Simulation summary

Calculations on planar layered-hexagonal AlN, constrained flat (clamped to the wurtzite phase's (0001) plane at +1% biaxial strain) with r²SCAN+rVV10 yield an effective coordination number around Al of 3.8, an average bond length of Al of 1.848 angstrom, an effective coordination number around N of 3.8 and an average bond length of N of 1.848 angstrom.